Calculated properties

Au$_6$HfMn (C2/m, No. 12) (+3.6% strain along [010], no Poisson relaxation) was studied in DFT-r2SCAN, where its total magnetic moment per atom equals 0.57 μB per atom.
Sr2CuF6 (Cmce) (+0.5% uniaxial strain along [100]) was studied in DFT-r2SCAN, where its total magnetic moment per atom equals 0.11 μB per atom.